DFT results

Within transition-state theory on ωB97M-V//r²SCAN+rVV10, the reaction [C6H5N]H* + Ru(EtCp)2 → [C6H5N]Ru(EtCp)* + EtCpH (Ru(EtCp)2 = bis(ethylcyclopentadienyl)ruthenium) at a full inhibitor layer of aniline (bound by aniline → C6H6N* + H*; 1.7 per nm²) on HfO2 (amorphous, bare surface) (1.19 nm² cell, gas at 10 Pa) (remark: not checked against measurements; one patch of a glass that a learned potential made; with estimated vibrations) is found to have a log10(k_−1/s⁻¹) for the reverse step at 250 °C of 2.8, a −k_B d ln k_des/d(1/T) of the gaseous product at 250 °C of 0.58 eV, a log10(k_des/s⁻¹) of the gaseous product at 250 °C of 12.1 and a log10 of the reactive uptake coefficient at 250 °C of -31.1.
The reaction Ru(EtCp)(NC4H4) → C11H12NRu* + H* (by C-H scission, with the H going to the surface's N; Ru(EtCp)(NC4H4) = (ethylcyclopentadienyl)(pyrrolyl)ruthenium) on TiN(100) (clean surface) (1.16 nm² cell) was studied in r²SCAN+rVV10 (remark: crowded by its periodic images), where its H–N separation at the saddle point for the bond that forms equals 1.26 angstrom, its d_TS(C–H) of the bond cleaved in the reaction equals 1.47 angstrom and its TS imaginary frequency (lower bound) equals 1185 cm-1.
The reaction [C4H9S]* + CoCp(CO)2 → C5H5* + [C4H9S]Co(CO)2 (CoCp(CO)2 = dicarbonyl(cyclopentadienyl)cobalt) at a full inhibitor layer of butanethiol (bound by BuSH → C4H9S* + ½ H2; 6.1 per nm²) on clean (111) surface of copper (1.48 nm² cell, gas at 10 Pa) was studied in transition-state theory on r²SCAN+rVV10 (remark: not checked against measurements; an inhibitor lifts off the surface, over an unknown barrier; from a constrained structure, not a true saddle; its electronic state is in doubt; the final products' energy is unknown; with estimated vibrations), where its log10 of the net rate per site in s⁻¹ at 150 °C, ignoring competing reactions equals -39.7, its log10 of the net rate per site in s⁻¹ at 250 °C, ignoring competing reactions equals -32.2 and its log10 of the net rate per site in s⁻¹ at 350 °C, ignoring competing reactions equals -27.1.
Within r²SCAN+rVV10, the reaction C3H7O* → C3H7* + O* at a full inhibitor layer of isopropanol (bound by iPrOH → C3H7O* + ½ H2; 4.0 per nm²) on bare W(110) (1.48 nm² cell) (remark: an unconfirmed saddle; its electronic state is in doubt) is found to have a net Bader charge of the reacting W atom at the TS of 0.13 e, a net Bader charge of the reacting C atom at the TS of 0.04 e and a net Bader charge of the reacting O atom at the TS of -1.15 e.
Within transition-state theory on optB88-vdW//r²SCAN+rVV10, the reaction CCTBA → C12H9Co2O6* + H* (by C-H scission; CCTBA = dicobalt hexacarbonyl tert-butylacetylene) at a full inhibitor layer of (dimethylamino)trimethylsilane (bound by SiMe3(NMe2) → SiC5H14N* + ½ H2; 1.9 per nm²), less one molecule per cell, on bare Ru(0001) (1.57 nm² cell, gas at 10 Pa) (remark: not checked against measurements; an unconfirmed saddle; with estimated vibrations) is found to have a log10 of the net rate per site in s⁻¹ at 150 °C, ignoring competing reactions of 4.1, a log10 of the net rate per site in s⁻¹ at 250 °C, ignoring competing reactions of 4.1 and a log10 of the net rate per site in s⁻¹ at 350 °C, ignoring competing reactions of 4.0.
The reaction O-[C3H9Si]* + Mn(iPr-amd)2 → O-Mn(iPr-amd)* + [C3H9Si]iPr-amd (Mn(iPr-amd)2 = bis(N,N'-diisopropylacetamidinato)manganese) at a full inhibitor layer of (dimethylamino)trimethylsilane (bound by SiMe3(NMe2) + H* → SiC3H9* + C2H7N; 2.8 per nm²) on amorphous SiO2 with 4.1 OH per nm² (1.45 nm² cell, gas at 10 Pa) was studied in transition-state theory on optB88-vdW//r²SCAN+rVV10 (remark: not checked against measurements; a higher saddle may lie on the way; an unconfirmed saddle; one patch of a glass that a learned potential made; the slab has a lower form; with estimated vibrations), where its log10 of the forward rate constant from the adsorbed state (s⁻¹) at 250 °C equals -24.9.
The reaction MoF6 → MoF5* + F* at a full inhibitor layer of acetylacetone (enol) (bound by Hacac → C5H7O2* + ½ H2; 3.3 per nm²) on clean (110) surface of molybdenum (1.54 nm² cell, gas at 10 Pa) was studied in transition-state theory on optB88-vdW//r²SCAN+rVV10 (remark: not checked against measurements; each molecule is taken to wait as the bound ion; the adsorbed precursor is ionized, so this holds only at about one per cell; with estimated vibrations), where its log10 of the forward rate constant from the adsorbed state (s⁻¹) at 400 °C equals -1.3.